DFT results

Crystal	Space group	System	measured	Theory	Remark	Result
TiN electrode on a HfO2/SiO2 bilayer (1.8 nm/0.7 nm) with the oxygen plane missing 3 of its atoms, the contact plane missing 4 and the second plane containing 1 carbon	-	-	-	DFT (PBEsol)	-	work of separation 9.54 J/m²
Ni2Si	P-62m	-	-	r2SCAN meta-GGA	-	energy relative to competing phases -40 meV/atom; DOS(E_F) 0.30 per eV per atom
Sm4Mg3Co2 intermetallic	P2/m, No. 10	(001) facet	-	RPBE	-	DFT (RPBE) adsorption energy for H* -0.57 eV; energy of adsorption of CH3 (GGA-RPBE) 0.74 eV; DFT-RPBE adsorption energy of atomic hydrogen minus that of CH3 -1.31 eV
sodium-doped ZnSe with a dopant concentration of 10^20.7 cm⁻³, annealed at 500 °C after growth at 1000 °C, an anion share of 1 and a hydrogen partial pressure of 10^−1 bar	-	-	-	VASP (PBEsol with hybrid band edges)	-	acceptor depth 0.0820 eV; supersaturation in energy terms 0.427 eV
MgAs2O6	C2/c, No. 15	-	-	DFT (PBEsol)	-	formation energy from the elements -1.63 eV atom⁻¹
ScRh3B2 (scandium rhodium boride)	P6/mmm, No. 191	(11-20) facet	-	r2SCAN meta-GGA	-	E_vac − E_F 4.07 eV
ZrSiTe	I4/mmm	-	ZrSiTe (tetragonal, P4/nmm): density 6.309 g/cm³ (X-ray density from lattice parameters)	r2SCAN+rVV10	-	theoretical density 5.96 g cm⁻³; energy relative to competing phases 67 meV/atom; cohesive energy 5.28 eV atom⁻¹; DOS(E_F) 0.11 per eV per atom
Sn knocked out of GaAs at +1.4% strain	-	-	-	PBEsol Born-Oppenheimer dynamics	-	E_d 9.27 eV
LuMn2Si2 (lutetium manganese silicide)	I4/mmm, No. 139	(001) facet	-	r2SCAN meta-GGA	on the Lu side of (001), nearest to Lu and Si	kinetic barrier to dissociative adsorption of NH3 gas with the r2SCAN meta-GGA 0.03 eV; r2SCAN NH3* dissociation barrier 1.00 eV; E_TS for NH3 dissociation in r2SCAN 0.03 eV
NiInGe (nickel indium germanide)	R-3m, No. 166	-	-	r2SCAN meta-GGA	-	V/N 17.2 A^3/atom
Ac2Ni8In2H (actinium nickel indium hydride)	C2, No. 5	spin-unpolarized	-	r2SCAN meta-GGA	-	theoretical density 9.53 g cm⁻³; cohesive energy 4.17 eV atom⁻¹; DOS(E_F) 0.553 per eV per atom
RaUO4	P-1	-	-	HSE06 hybrid DFT	-	calculated E_g^dir 3.97 eV
Pt(111) (ε = −1%)	-	-	-	VASP (RPBE)	-	ε_d -2.02 eV; min. ΔE_ex with the 2nd layer 0.00 eV; signed deviation of OH from the scaling relation 0.29 eV; η(ORR) 0.595 V; hydrogen evolution overpotential 0.18 V
RbBiCo2O6 (rubidium bismuth cobalt oxide)	R-3, No. 148	-	-	PET-OMat, on slabs that it relaxed and DFT didn't	-	weighted surface energy of the Wulff shape (slabs relaxed by MLIP only) 0.48 J/m²; Wulff area fraction of the predominant crystal form, from slabs optimized solely with a machine-learned interatomic potential 38 %; flatness of the Wulff construction from ML-relaxed slabs without DFT relaxation 1.94; elongation of the equilibrium crystal shape from slabs relaxed only with a machine-learning interatomic potential 1; equilibrium morphology sphericity from slabs optimized solely with a machine learning force field 0.87
KYTiO4	P-421m	-	-	r2SCAN+rVV10	-	calculated E_gap 2.88 eV
CuAlO2 doped to 10^20.7 cm⁻³ with magnesium, grown at 1100 °C in 10^−0.5 bar of hydrogen with anion and copper shares of 0.6 and 0 respectively, and subsequently annealed at 550 °C	-	-	-	VASP (PBEsol)	hydrogen from H2 or its compound with the anion, whichever gives it the lower chemical potential; in holes, at the solubility limit	log10 doping limit (cm⁻³) 20.67